{"compound": "Sc₃B₄C", "space_group": "C2/m, monoclinic", "method": "a learned potential, on a structure that the potential relaxed and DFT didn't", "formation energy by a learned potential, on a structure that it relaxed and DFT didn't [eV per atom]": -0.785, "energy above rivals by a learned potential, on a structure that it relaxed and DFT didn't [meV per atom]": 36}